DFT results

DFT (PBEsol) gives monoclinic Ti₂TaVC₄ (C2/m) a volume of 10 Å³ per atom.
MEAM (force field) gives monoclinic Fe₆Co (C2/m) (-1.5% axial strain in the [001] direction) an energy relative to the unstrained cell of 2.597 meV/atom and a uniaxial stress, positive in tension of -4.838 GPa.